Simulation summary

HfZr3S8 [R-3m], sheet, 1 layer by HSE06+D3 => electron affinity (EA) 5.08 eV
orthorhombic CdZnS$_2$(110) surface [Pmn2$_1$, #31], 13.7 Å thick layer by r²SCAN => electron affinity (EA) 3.99 eV
Al5P3Sb2 [Imm2], (100) surface, 6.1 Å film by LDA => electron affinity (EA) 5.24 eV
rhombohedral rubidium calcium trichloride (RbCaCl$_3$) [R3c, #161], (11$\bar{2}$0) slab, 7.5 Å thick layer by HSE06 => electron affinity (EA) 1.72 eV
tetragonal BaSrCa$_2$Sb$_2$O(100) surface [I4mm, #107], 9.6 Å thick layer by PBEsol => electron affinity (EA) 2.18 eV
monoclinic NiNbO$_4$(001) surface [C2/m, #12], 6.1 Å thick layer by r²SCAN => electron affinity (EA) 6.71 eV
rhombohedral silver monochloride (AgCl) [R3m, #160], (11$\bar{2}$0) slab, 8.4 Å thick layer by WC => electron affinity (EA) 4.76 eV [experiment: AgCl (Fm-3m): electron affinity 3 eV]
Zr2N2Se [P63/mmc], (10-11) surface, 9.2 Å film by r2SCAN+rVV10 => electron affinity (EA) 4.52 eV
Li$_5$CuO$_4$, (100) thin film, about 10 Å thick, orientation given in the ordered crystal's axes, with potassium in place of the outermost lithium by PBEsol (remark: doubtful) => electron affinity (EA) 0.81 eV
orthorhombic indium sulphide (In$_2$S$_3$) [Imm2, #44], (110) slab, 11.2 Å thick layer by PBEsol+D3(BJ) => electron affinity (EA) 4.75 eV
RhTeBr, S dopant on a Br site in a sheet, 1/12 substitution by r²SCAN (remark: doubtful) => electron affinity (EA) 5.07 eV
tetragonal Na$_4$InBr$_5$(100) surface [I4/m, #87], 9.6 Å thick layer by LDA => electron affinity (EA) 2.42 eV
trigonal IrSF [P3m1, #156], 2D slab, number of layers: 2 by LDA (remark: doubtful) => electron affinity (EA) 4.04 eV
orthorhombic CaNi$_2$O$_5$(100) surface [Pmmn, #59], 5.4 Å thick layer by HSE06 => electron affinity (EA) 3.54 eV
trigonal NaGeBiTe$_3$(11$\bar{2}$0) surface [P3m1, #156], 6.5 Å thick layer by r²SCAN => electron affinity (EA) 4.05 eV
orthorhombic Ag$_2$HgGeSe$_2$Te$_2$(110) surface [Fmm2, #42], 15.3 Å thick layer by r2SCAN+rVV10 => electron affinity (EA) 4.47 eV